First-principles data

At the r²SCAN level, the Al_Ti substitutional defect at the (113) twin boundary in C54-type TiSi$_2$ (on the Ti site 0.5 Å from the boundary plane, 1 solute atom per 0.72 nm², a < b < c setting) (remark: not checked against measurements) shows an E$_{seg}$ vs. substitutional solute in bulk TiSi$_2$ (E$_{seg}$ < 0: segregation favored) of -0.52 eV.
At the r²SCAN level, S substituting for Ti at the coincidence interface of C54 TiSi2(001) with Si-terminated 3C-SiC(111) (substituting for Ti 1.3 Å from the interface plane, one solute atom per 0.59 nm², matched at 3:7 surface cells, rotated by 10.7°, SiC strained by 1.6% and 1%, with a the shortest axis and c the longest) (remark: not checked against measurements; an idealized interface, with no sites tried inside the SiC; the solute relaxes over 1 Å off that site) shows an E$_{seg}$ vs. substitutional solute in bulk TiSi$_2$ (E$_{seg}$ < 0: segregation favored) of -2.78 eV.
At the r²SCAN level, P substituting for Ti at the coincidence interface of C54 TiSi2(001) with Ti-terminated TiN(111) (one solute atom per 1.38 nm², matched at 7:19 surface cells, rotated by 4.2°, TiN strained by -3.1% and -3.6%, with a the shortest axis and c the longest) (remark: not checked against measurements; an idealized interface, with no sites tried inside the TiN; the host has moments that may be an artifact; the interface was relaxed in a higher electronic state) shows a segregation energy at the most stable site, relative to a substitutional site in bulk TiSi$_2$ (negative = favorable segregation) of -3.68 eV.
At the PBEsol level, carbon substituted for silicon at the coherent interface between C54-phase TiSi$_2$(001) and oxygen-terminated alpha-quartz SiO$_2$(0001) (one solute atom per 0.59 nm², matched at 1:1 surface cells, rotated by 0.1°, SiO$_2$ strained by -2.9% and -3.4%, with a the shortest axis and c the longest) (remark: not checked against measurements; an idealized interface, with no sites tried inside the SiO2; the solute relaxes over 1 Å off that site) shows a segregation energy at the most stable site, relative to a substitutional site in bulk TiSi$_2$ (negative = favorable segregation) of -2.86 eV.